Simulation summary

Sc2Co (space group I4/mmm) / r²SCAN / unscreened free-carrier plasma energy ħω_p 3.16 eV / lowest bulk plasmon energy 12.92 eV / solar absorptance of an opaque sample 50 % / visible transmittance T_vis at a film thickness of 10 nm 30 % / hyperbolic bandwidth 0.00 eV / mean interband ε″ (800–2500 nm) 22
AsCaRh (space group I41md) / r²SCAN / ρλ product along the least favorable axis 33.0 ×10⁻¹⁶ Ω m²
Sc5CoIr4 (space group P4/mmm) / r²SCAN / V/N 16.4 A^3/atom
FeLa (space group R-3m) / r2SCAN+rVV10 / L* value 80 / colour parameter a* -3 / b* 0.00 / CIE 1976 a,b chroma 3
Ba3BeCl18Zr6 (space group R-3c) / r2SCAN + SOC / SOC-corrected r2SCAN band gap 1.21 eV
CrMg2S8Sc3 (space group R-3m) / r²SCAN / DOS effective mass md* of the conduction band 2.7 mₑ / CB effective density of states at 300 K 1.1e+20 cm⁻³ / separation between the lowest conduction band and the next one of the same spin 0.22 eV / hole mass 1.4 mₑ / mdh* 2.9 mₑ / valence-band effective DOS at 300 K 1.2e+20 cm⁻³
CrFe2Pt (space group I4/mmm) / r²SCAN / density of states at the Fermi level with spin-orbit coupling 0.51 per eV per atom / E_coh with spin-orbit coupling 4.66 eV/atom
C2CaNi8Y (space group P6/mmm) / r²SCAN / ρλ product along the least favorable axis 17.8 ×10⁻¹⁶ Ω m²
ordered La3AsTe0.5Se1.5 (space group C2/m) / r2SCAN+rVV10 / computed band gap with SOC 0.00 eV
Sr3PrRhO6 (space group R-3c) / r2SCAN shifted to the HSE06 gap / long-wavelength refractive index 2.06 / high-frequency relative permittivity 4.25 / index of refraction at 589 nm 2.11 / Δn(λ → ∞) 0.122 / birefringence value (Δn) at λ = 589 nm 0.135 / νd 27
C7H11N3O2S (space group P-1) / HSE / computed band-gap energy 3.24 eV
Sc3Ir2Si4 (space group Pnma) / r²SCAN / density of states at the Fermi level with spin-orbit coupling 0.37 per eV per atom / E_coh with spin-orbit coupling 5.85 eV/atom
Cl6CsNaNb (space group P-31c) / r2SCAN+rVV10 shifted to the HSE06 gap / computed absorption edge offset above Eg 0.12 eV / photon energy at which the direct absorption coefficient reaches 10 μm⁻¹ 4.57 eV / direct optical absorption coefficient α at λ = 589 nm 0.00 per μm / ideal solar cell efficiency for a 0.5 μm thick absorber with direct absorption only 7.5 %
PbPd5Sb (space group P4/mmm) / r²SCAN / palladium 4d occupation number per atom 9.4 / occupied Pd 4d band centre relative to EF -3.20 eV / lead 6s occupation number per atom 1.6 / occupied Pb 6s band centre relative to EF -9.22 eV / lead 6p occupation number per atom 2.5 / occupied Pb 6p band centre relative to EF -4.05 eV
Dy2Rb2S6U (space group C2/m) / HSE (remark: 4f levels left out) / computed band-gap energy 2.75 eV
FeO6SbY (space group P312) / r2SCAN+U / zz component of the Y electric-field-gradient tensor in its principal axis system -4.09 ×10²¹ V/m² / asymmetry parameter of the electric field gradient at Y 0.88 / zz component of the Fe electric-field-gradient tensor in its principal axis system -1.29 ×10²¹ V/m² / asymmetry parameter of the electric field gradient at Fe 0.90 / zz component of the Sb electric-field-gradient tensor in its principal axis system 7.63 ×10²¹ V/m² / asymmetry parameter of the electric field gradient at Sb 0.07
Sr7CaPd2O12 (space group R32) / r2SCAN shifted to the HSE06 gap / long-wavelength refractive index 2.10 / high-frequency relative permittivity 4.41 / index of refraction at 589 nm 2.18 / Δn(λ → ∞) 0.042 / birefringence value (Δn) at λ = 589 nm 0.048 / νd 17
BaRbSb (space group P63/mmc) / HSE / computed minimum direct energy gap 1.14 eV / computed band gap with SOC 0.83 eV / computed smallest direct gap including spin–orbit coupling (SOC) 1.10 eV
MoN8Ti7 (space group Fm-3m) / r²SCAN / bulk elastic modulus 305 GPa
La5O12Tc2 (space group C2/m) / r²SCAN / zz component of the Tc electric-field-gradient tensor in its principal axis system 11.6 ×10²¹ V/m² / asymmetry parameter of the electric field gradient at Tc 0.77 / absolute value of the nuclear quadrupole coupling constant of technetium 36.3 MHz / highest pure quadrupole resonance frequency of technetium 5.75 MHz
AsMgSbSr2 (space group Cmc21) / r2SCAN+rVV10 / C11 86.3 GPa / C12 26.3 GPa / C13 28.0 GPa / C22 65.6 GPa / C23 22.8 GPa / C33 63.5 GPa
AgBaMg4Zn2 (space group R-3m) / r²SCAN / barium 5p occupation number per atom 6.0 / occupied Ba 5p band centre relative to EF -14.11 eV / silver 4d occupation number per atom 9.9 / occupied Ag 4d band centre relative to EF -5.53 eV / zinc 3d occupation number per atom 10 / occupied Zn 3d band centre relative to EF -7.31 eV
Fe12P7U2 (space group P-6) / r²SCAN / computed band-gap energy 0.00 eV
AgMo2O8Rb3 (space group P-3m1) / r²SCAN / formation energy -2.03 eV/atom